Calculated properties

We ran MACE-MPA-0 (machine-learned potential) on NiAgPt2 [P4/mmm, no. 123] and found that its frequency of the lowest Γ-point optical mode (negative values denote imaginary frequencies) is 100.4 cm-1.
When NiAl2 [P-3m1, no. 164] (ε = -2.4% along [0001], all other strain components zero) is calculated with EAM (force field), the frequency of the lowest Γ-point optical mode (negative values denote imaginary frequencies) is 169.5 cm-1.
We ran DFT (r2SCAN) on ordered In1.5Al0.5O3 [R3, no. 146] and found that its frequency of the lowest Γ-point optical mode (negative values denote imaginary frequencies) is 138.3 cm-1.
We ran PET-OMat-S (machine-learned potential) on Ru7Pt [P4/mmm, no. 123] and found that its frequency of the lowest Γ-point optical mode (negative values denote imaginary frequencies) is -206.4 cm-1.
When VWO5 [Pmm2, no. 25] is calculated with PET-OMat-S (machine-learned potential), the frequency of the lowest Γ-point optical mode (negative values denote imaginary frequencies) is 39.86 cm-1.
When Co5PtNi4 [P3m1] is calculated with EAM (force field), the frequency of the lowest Γ-point optical mode (negative values denote imaginary frequencies) is 35.08 cm-1.
When ordered Ga0.125Al0.875As [P-4m2, no. 115] (biaxially strained by +2% in the (001) plane) is calculated with DFT (PBEsol), the frequency of the lowest Γ-point optical mode (negative values denote imaginary frequencies) is 79.62 cm-1.
When AsPS3 [C2/m, no. 12] (constrained to the AsPSe3 lattice) is calculated with PET-OMAD-S+D3(BJ) (machine-learned potential), the frequency of the lowest Γ-point optical mode (negative values denote imaginary frequencies) is -84.66 cm-1.
When Re3As2S3 [P-62m, no. 189] is calculated with PET-OMAD-S (machine-learned potential), the frequency of the lowest Γ-point optical mode (negative values denote imaginary frequencies) is 78.03 cm-1.
When TiTa2NbC4 [R3m] is calculated with PET-MAD-S 1.6 (machine-learned potential), the frequency of the lowest Γ-point optical mode (negative values denote imaginary frequencies) is 85.22 cm-1.
When AgIn2Sn [R3m, no. 160] is calculated with SevenNet-l3i5 (machine-learned potential), the frequency of the lowest Γ-point optical mode (negative values denote imaginary frequencies) is 11.00 cm-1.
When YAg2P2 [I4/mmm] is calculated with vdW-DF, the frequency of the lowest Γ-point optical mode (negative values denote imaginary frequencies) is 17.10 cm-1.
When Al2NP [R3m, no. 160] (+1.5% biaxial strain in (0001), no Poisson relaxation) is calculated with revPBE, the frequency of the lowest Γ-point optical mode (negative values denote imaginary frequencies) is 154.1 cm-1.
When HgSiNP [P3m1, no. 156] (under uniaxial strain of +0.75% in the [11-20] direction) is calculated with PET-OMat-S (machine-learned potential), the frequency of the lowest Γ-point optical mode (negative values denote imaginary frequencies) is 67.99 cm-1.
We ran SevenNet-0 (machine-learned potential) on ordered InGa0.5Al0.5S3 [P-6m2, no. 187] and found that its frequency of the lowest Γ-point optical mode (negative values denote imaginary frequencies) is -66.02 cm-1.
We ran PET-MAD-S 1.6 (machine-learned potential) on Ti4C3N [Pm-3m, no. 221] and found that its frequency of the lowest Γ-point optical mode (negative values denote imaginary frequencies) is 252.8 cm-1.
We ran MACE-MPA-0 (machine-learned potential) on Lu8O8STe3 [P4/mmm, no. 123] and found that its frequency of the lowest Γ-point optical mode (negative values denote imaginary frequencies) is -94.00 cm-1.
We ran DFT (PBE) on lanthanum orthotantalate (LaTaO4) [P-4m2, no. 115] and found that its frequency of the lowest Γ-point optical mode (negative values denote imaginary frequencies) is -213.3 cm-1.
We ran Stillinger-Weber (force field) on ordered Cd0.5Zn0.5Se [R3m, no. 160] and found that its frequency of the lowest Γ-point optical mode (negative values denote imaginary frequencies) is 73.70 cm-1.
When Cd2Cl3Br [P3m1] is calculated with DFT (LDA), the frequency of the lowest Γ-point optical mode (negative values denote imaginary frequencies) is 28.83 cm-1.
When ordered Ge0.75Si0.25 [P3m1, no. 156] (biaxially strained by +1.5% in the (0001) plane) is calculated with DFT (LDA), the frequency of the lowest Γ-point optical mode (negative values denote imaginary frequencies) is 53.12 cm-1.
When magnesium silicon arsenide (MgSiAs2) [R-3m, no. 166] (biaxially strained by +1% in the (0001) plane) is calculated with DFT (PBEsol), the frequency of the lowest Γ-point optical mode (negative values denote imaginary frequencies) is 116.7 cm-1.
We ran PBE+D4 on beta-potassium bismuth disulfide and found that its frequency of the lowest Γ-point optical mode (negative values denote imaginary frequencies) is 77.76 cm-1.
We ran DFT (LDA) on ordered Cd0.5Hg0.5S0.5Se0.5 [P3m1, no. 156] and found that its frequency of the lowest Γ-point optical mode (negative values denote imaginary frequencies) is 27.60 cm-1.
We ran DFT (PBEsol) on a 2D sheet of ordered WSe1.5S0.5 and found that its frequency of the lowest Γ-point optical mode (negative values denote imaginary frequencies) is 103.8 cm-1.
We ran DFT (PBEsol) on CoCu2 [Fm-3m, no. 225] and found that its frequency of the lowest Γ-point optical mode (negative values denote imaginary frequencies) is 176.8 cm-1.
We ran DFT (PBE) on Li7Ag2N3 [R-3m] and found that its frequency of the lowest Γ-point optical mode (negative values denote imaginary frequencies) is -135.6 cm-1.
We ran DFT (r2SCAN) on a 2D sheet of GeAsSe (isotropic in-plane strain of +3%) and found that its frequency of the lowest Γ-point optical mode (negative values denote imaginary frequencies) is 34.41 cm-1.
When La4Pt3O10 [I4/mmm] is calculated with MACE-MPA-0 (machine-learned potential), the frequency of the lowest Γ-point optical mode (negative values denote imaginary frequencies) is -209.3 cm-1.
We ran r2SCAN+rVV10 on alpha-TiNBr [Pmmn] and found that its frequency of the lowest Γ-point optical mode (negative values denote imaginary frequencies) is 73.38 cm-1.
We ran DFT (PBEsol) on MnPd2Ge [Fm-3m, no. 225] (constrained to the MnCo2Ge lattice) and found that its frequency of the lowest Γ-point optical mode (negative values denote imaginary frequencies) is 200.2 cm-1.
We ran SevenNet-l3i5 (machine-learned potential) on Li2MnO2 [P-3m1] and found that its frequency of the lowest Γ-point optical mode (negative values denote imaginary frequencies) is 192.7 cm-1.